Computed values

[HSE06 hybrid DFT] ordered Si₀.₅Ge₀.₅ in Amm2, neutral Geᵢ defect, under +1.5% of biaxial strain in the (10-10) plane, 32-atom cell, Ge-rich (remark: doubtful: it includes the strain energy of another functional's geometry): defect formation enthalpy ΔHf = 3.91 eV
[HSE06 hybrid DFT] PbSn₃Te₄ in Cmmm, neutral Te_Sn defect (site 2 of 2), 32-atom cell, from the pure elements (remark: doubtful: it includes the strain energy of another functional's geometry): defect formation enthalpy ΔHf = 1.84 eV
[HSE06 hybrid DFT] FrCu₃S₂ in P3̄m1, neutral v_Fr defect, 36-atom cell, from the pure elements (remark: doubtful: the run may have ended in a false, metastable or unconverged electronic or spin state): defect formation enthalpy ΔHf = 3.76 eV
[HSE06 hybrid DFT] ordered Mg₁.₅Zn₀.₅SnO₄ in Imm2, neutral v_Mg defect (6-fold site), 28-atom cell, from the pure elements (remark: doubtful: it includes the strain energy of another functional's geometry): defect formation enthalpy ΔHf = 9.16 eV
[GGA-PBEsol] ordered Ge₀.₈₇₅Si₀.₁₂₅ in Pm, neutral v_Ge defect (site 12 of 14), 64-atom cell, Ge-rich (remark: doubtful): defect formation enthalpy ΔHf = 1.87 eV
[GGA-PBEsol] BaZnAlSi₂ in I4̄m2, neutral v_Si defect, 25-atom cell, from the pure elements: defect formation enthalpy ΔHf = 1.01 eV
[GGA-PBEsol] MgY₄AuZn₂ in R3̄m, neutral v_Mg defect, 32-atom cell, from the pure elements: defect formation enthalpy ΔHf = 1.09 eV
[WC] MgCu₆Al in P6̄m2, neutral v_Cu defect (site 2 of 2), 24-atom cell, from the pure elements (remark: doubtful: it includes the strain energy of another functional's geometry): defect formation enthalpy ΔHf = 1.03 eV
[r2SCAN meta-GGA] Ag₅InSn in C2/c, neutral Sn_In defect, 28-atom cell, from the pure elements: defect formation enthalpy ΔHf = 0.39 eV
[r2SCAN meta-GGA] ordered Mg₀.₁₂₅Cd₀.₁₂₅Zn₀.₇₅S in P4̄2m, neutral Zn_S defect (next to 1 Mg and 3 Zn), 32-atom cell, from the pure elements: defect formation enthalpy ΔHf = 5.30 eV
[rev-vdW-DF2] WPd12In3 in P4/mmm, neutral In-on-Pd antisite (site 1 of 5), 32-atom cell, from the pure elements (remark: doubtful: it includes the strain energy of another functional's geometry): defect formation enthalpy ΔHf = 1.15 eV
[HSE06 hybrid DFT] TaNb₄Cu₄Si₄ in I4/m, neutral v_Nb defect, 26-atom cell, from the pure elements (remark: doubtful: it includes the strain energy of another functional's geometry): defect formation enthalpy ΔHf = 4.09 eV
[r2SCAN meta-GGA] Pb₅Sn₃S₈ in Pmm2, neutral v_S defect (site 2 of 6), 32-atom cell, from the pure elements: defect formation enthalpy ΔHf = 1.94 eV
[GGA-PBEsol] ScZr4In5 in P4/mmm, neutral In vacancy (site 2 of 3), 40-atom cell, from the pure elements: defect formation enthalpy ΔHf = 2.42 eV
[r²SCAN+rVV10] Ni₃AuO in Pm3̄m, neutral v_Au defect, 35-atom cell, from the pure elements: defect formation enthalpy ΔHf = 2.11 eV
[vdW-DF2] Ca₃LaZn₈ in P3, neutral v_Ca defect (next to 3 Ca, 1 La and 12 Zn), 36-atom cell, from the pure elements (remark: doubtful: it includes the strain energy of another functional's geometry): defect formation enthalpy ΔHf = 0.59 eV